Simulation summary

Calculations on gaseous CHCl3⁻ (doublet, in loosely held pieces, anion of: trichloromethane) with ωB97X-D3(BJ) yield a Hirshfeld charge of the carbon atom of -0.10 e, a Hirshfeld charge of the hydrogen atom of 0.04 e, a lowest net atomic charge on Cl from Hirshfeld population analysis of -0.80 e, a max. Hirshfeld charge on one Cl atom of -0.07 e, a Hirshfeld atomic spin population of carbon of 0.66 and a Hirshfeld atomic spin population of hydrogen of 0.04.
Calculations on gaseous CHI3⁺ (doublet, rearranged, cation of: triiodomethane) with ωB97X-D3(BJ) yield a Hirshfeld charge of the carbon atom of -0.10 e, a Hirshfeld charge of the hydrogen atom of 0.09 e, a lowest net atomic charge on I from Hirshfeld population analysis of 0.19 e, a max. Hirshfeld charge on one I atom of 0.41 e, a Hirshfeld atomic spin population of carbon of 0.02 and a Hirshfeld atomic spin population of hydrogen of 0.00.
With ωB97X-D3(BJ), we obtain for gaseous CH2F⁺ (singlet, cation of: fluoromethyl radical) a Hirshfeld charge of the carbon atom of 0.47 e, a Hirshfeld atomic charge of each H of 0.18 e and a Hirshfeld charge of the fluorine atom of 0.17 e.
Calculations on gaseous CI⁺ (singlet, cation of: iodomethylidyne radical) with ωB97X-D3(BJ) yield a Hirshfeld charge of the carbon atom of 0.24 e and a Hirshfeld charge of the iodine atom of 0.76 e.
With ωB97X-D3(BJ), we obtain for gaseous COS (name: carbonyl sulfide) a Hirshfeld charge of the carbon atom of 0.18 e, a Hirshfeld charge of the oxygen atom of -0.14 e and a Hirshfeld charge of the sulfur atom of -0.04 e.
With ωB97X-D3(BJ), we obtain for gaseous CHFClI⁻ (doublet, in loosely held pieces, anion of: chlorofluoroiodomethane) a Hirshfeld charge of the carbon atom of -0.02 e, a Hirshfeld charge of the hydrogen atom of 0.04 e, a Hirshfeld charge of the fluorine atom of -0.10 e, a Hirshfeld charge of the chlorine atom of -0.07 e, a Hirshfeld charge of the iodine atom of -0.85 e and a Hirshfeld atomic spin population of carbon of 0.69.
Calculations on gaseous HCOCl⁺ (doublet, cation of: formyl chloride) with ωB97X-D3(BJ) yield a Hirshfeld charge of the carbon atom of 0.29 e, a Hirshfeld charge of the oxygen atom of 0.18 e, a Hirshfeld charge of the hydrogen atom of 0.19 e, a Hirshfeld charge of the chlorine atom of 0.34 e, a Hirshfeld atomic spin population of carbon of 0.04 and a Hirshfeld atomic spin population of oxygen of 0.81.
With ωB97X-D3(BJ), we obtain for gaseous CHI3⁻ (doublet, anion of: triiodomethane) a Hirshfeld charge of the carbon atom of -0.21 e, a Hirshfeld charge of the hydrogen atom of 0.03 e, a lowest net atomic charge on I from Hirshfeld population analysis of -0.54 e, a max. Hirshfeld charge on one I atom of -0.14 e, a Hirshfeld atomic spin population of carbon of 0.40 and a Hirshfeld atomic spin population of hydrogen of 0.02.
Calculations on gaseous CH2Br (name: bromomethyl radical) with ωB97X-D3(BJ) yield a Hirshfeld charge of the carbon atom of -0.11 e, a Hirshfeld atomic charge of each H of 0.06 e, a Hirshfeld charge of the bromine atom of 0.00 e, a Hirshfeld atomic spin population of carbon of 0.73, a per-atom H Hirshfeld spin population of 0.04 and a Hirshfeld atomic spin population of bromine of 0.18.
Calculations on gaseous CBrI2⁺ (singlet, cation of: bromodiiodomethyl radical) with ωB97X-D3(BJ) yield a Hirshfeld charge of the carbon atom of -0.02 e, a Hirshfeld charge of the bromine atom of 0.28 e and a Hirshfeld atomic charge of each I of 0.37 e.
With ωB97X-D3(BJ), we obtain for gaseous CF3Cl⁺ (doublet, cation of: chlorotrifluoromethane) a Hirshfeld charge of the carbon atom of 0.44 e, a Hirshfeld atomic charge of each F of 0.10 e, a Hirshfeld charge of the chlorine atom of 0.27 e, a Hirshfeld atomic spin population of carbon of 0.00, a per-atom F Hirshfeld spin population of 0.00 and a Hirshfeld atomic spin population of chlorine of 1.00.
Calculations on gaseous CBr2 (name: dibromomethylene) with ωB97X-D3(BJ) yield a Hirshfeld charge of the carbon atom of -0.09 e and a Hirshfeld atomic charge of each Br of 0.04 e.
With ωB97X-D3(BJ), we obtain for gaseous CFClI2⁻ (doublet, anion of: chlorofluorodiiodomethane) a Hirshfeld charge of the carbon atom of -0.06 e, a Hirshfeld charge of the fluorine atom of -0.10 e, a Hirshfeld charge of the chlorine atom of -0.13 e, a lowest net atomic charge on I from Hirshfeld population analysis of -0.52 e, a max. Hirshfeld charge on one I atom of -0.19 e and a Hirshfeld atomic spin population of carbon of 0.34.
Calculations on gaseous CN (name: cyano radical) with ωB97X-D3(BJ) yield a Hirshfeld charge of the carbon atom of 0.15 e, a Hirshfeld charge of the nitrogen atom of -0.15 e, a Hirshfeld atomic spin population of carbon of 0.83 and a Hirshfeld atomic spin population of nitrogen of 0.17.
With ωB97X-D3(BJ), we obtain for gaseous CClBr (name: bromochloromethylene) a Hirshfeld charge of the carbon atom of -0.08 e, a Hirshfeld charge of the chlorine atom of 0.05 e and a Hirshfeld charge of the bromine atom of 0.03 e.
Calculations on gaseous CF2ClI⁻ (doublet, anion of: chlorodifluoroiodomethane) with ωB97X-D3(BJ) yield a Hirshfeld charge of the carbon atom of 0.02 e, a Hirshfeld atomic charge of each F of -0.13 e, a Hirshfeld charge of the chlorine atom of -0.17 e, a Hirshfeld charge of the iodine atom of -0.59 e, a Hirshfeld atomic spin population of carbon of 0.43 and a per-atom F Hirshfeld spin population of 0.04.